ordered In0.25Ga0.25Al0.5N (P-42m, #111), (100) biaxial strain, ε = +4.5% by MACE-MPA-0 (machine-learned potential) → energy relative to the unstrained cell 31.13 meV/atom, mean in-plane stress, positive in tension 8.395 GPa
carbon, nanosheet, -1.6% in-plane biaxial strain by GGA-PBEsol → energy relative to the unstrained cell 19.29 meV/atom, mean in-plane stress, positive in tension -7.282 N/m
ordered Hf0.5Zr0.5O2 (P-4m2, #115), (001)-plane biaxial strain: +1.6%, cell clamped out of plane by r²SCAN → energy relative to the unstrained cell 10.40 meV/atom, mean in-plane stress, positive in tension 9.392 GPa
Cd2SeTe (Cm), +2% biaxial strain in the (001) plane by PET-OMAD-S (machine-learned potential) → energy relative to the unstrained cell 5.631 meV/atom, mean in-plane stress, positive in tension 1.427 GPa
CdZnS2 (P3m1), -1% uniaxial strain along [0001] by GGA-PBEsol → energy relative to the unstrained cell 0.728 meV/atom, uniaxial stress, positive in tension -0.964 GPa
ordered PtNiSi0.5Ge1.5 (Pm, #6), (001) biaxial strain, ε = +2% by MACE-MPA-0 (machine-learned potential) → energy relative to the unstrained cell 6.958 meV/atom, mean in-plane stress, positive in tension 3.662 GPa
Ba2TiRuO6 (P4/mmm, #123), (001) biaxial strain, ε = -3% by PET-OMat-S (machine-learned potential) → energy relative to the unstrained cell 24.58 meV/atom, mean in-plane stress, positive in tension -10.68 GPa
LuYO3 (P3m1, #156), (0001) biaxial strain, ε = -1% by PET-OMat-S (machine-learned potential) → energy relative to the unstrained cell 2.412 meV/atom, mean in-plane stress, positive in tension -2.971 GPa